Computed values

Within DFT-r2SCAN, the (1 3 0) face of Al₄Au₄Ba (space group I4/m) is found to have a surface energy of 0.99 J/m2. Within r2SCAN+rVV10, the (0 0 1) face of MgSrBaAs₂ (space group Cmc2₁) (remark: may be polar) is found to have a surface energy of 0.82 J/m2. The (1 1 0) face of cubic CdS (space group F4̄3m) was studied in r2SCAN+rVV10, where its surface energy equals 0.58 J/m2. Within r2SCAN+rVV10, the (101̄0) face of H₆O₂TiF₆ (space group P321) is found to have a surface energy of 0.04 J/m2. The (1 0 0) face of half-Heusler SnPdTi was studied in r2SCAN+rVV10, where its surface energy equals 1.93 J/m2. The (021) surface of InAlTe3 (space group Cc) was studied in DFT-r2SCAN, where its surface energy equals 0.37 J/m2. Within r2SCAN+rVV10, the (0 0 1) face of ZnN₆ (space group P2₁/c) is found to have a surface energy of 0.24 J/m2. The (1 1 2) face of Pd₂SrAs₂ (space group I4/mmm) was studied in DFT-r2SCAN, where its surface energy equals 0.69 J/m2. The (001) surface of Ti5Ru3 (space group P4/mmm) was studied in DFT-r2SCAN, where its surface energy equals 1.96 J/m2. Within r2SCAN+rVV10, the (110) surface of Sn2Te3 (space group P4/nmm) is found to have a surface energy of 0.34 J/m2. Within r2SCAN+rVV10, the (6 1 0) face of P₂S₃ (space group Pnma) is found to have a surface energy of 0.01 J/m2. The (1 2 1) face of GaMo₅C₂ (space group Immm) was studied in DFT-r2SCAN, where its surface energy equals 2.49 J/m2. The (0 1 1) face of Sn₃SiO₈ (space group Immm) was studied in DFT-r2SCAN, where its surface energy equals 1.29 J/m2. The (1 1 0) face of TiGd₂O₅ (space group Pnma) was studied in DFT-r2SCAN, where its surface energy equals 1.01 J/m2. The (001) surface of Fe5Al2Si (space group I4/mmm) was studied in DFT-r2SCAN, where its surface energy equals 2.18 J/m2. Within DFT-r2SCAN, the (0001) face of Zn₂CaN₂ (space group P3̄m1) is found to have a surface energy of 0.93 J/m2. The (1 1 0) face of Ga₅RuMn₄ (space group P4/mmm) was studied in DFT-r2SCAN, where its surface energy equals 1.24 J/m2. Within r2SCAN+rVV10, the (0 0 1) face of ZnHgMg₂S₄ (space group I4̄2m) is found to have a surface energy of 0.80 J/m2. The (113) surface of Hf3Zr2Si4 (space group P41212) was studied in DFT-r2SCAN, where its surface energy equals 2.15 J/m2. Within r2SCAN+rVV10, the (0 4 1) face of ScZnRbTe₃ (space group Cmcm) is found to have a surface energy of 0.42 J/m2. Within r2SCAN+rVV10, the (0 0 1) face of C₂F₆ (space group C2/m) is found to have a surface energy of 0.09 J/m2. The (0 3 1) face of Al₂Th₂C₃ (space group Pnnm) was studied in DFT-PBEsol, where its surface energy equals 1.32 J/m2. Within r2SCAN+rVV10, the (1 1 0) face of Zn₂TeS (space group I4̄2d) is found to have a surface energy of 0.52 J/m2. The (101̄7) face of Y₂PS (space group R3̄m) was studied in DFT-r2SCAN, where its surface energy equals 1.06 J/m2. Within DFT-r2SCAN, the (0 1 0) face of Fe₅B₂ (space group Cmmm) is found to have a surface energy of 2.67 J/m2. Within r2SCAN+U, the (0 1 0) face of double perovskite FeSr₂SbO₆ (space group P2₁/c) (remark: perhaps lowered by a distortion) is found to have a surface energy of 1.40 J/m2. The (2 1 1) face of Ga₄As₃P (space group P4̄3m) was studied in r2SCAN+rVV10, where its surface energy equals 1.17 J/m2. The (0001) face of ZnPt₃B (space group R3̄m) was studied in DFT-r2SCAN, where its surface energy equals 1.28 J/m2. Within DFT-r2SCAN, the (121) surface of BaMg5Au2 (space group Immm) is found to have a surface energy of 0.73 J/m2. The (2 1 1) face of InBaO₃ (space group Pm3̄m) was studied in DFT-r2SCAN, where its surface energy equals 0.84 J/m2. The (011̄2) face of AlCuS₂ (space group R3̄m) was studied in DFT-r2SCAN, where its surface energy equals 0.37 J/m2. Within DFT-r2SCAN, the (2 2 1) face of V-phase AlSc₂Si₂ is found to have a surface energy of 1.45 J/m2.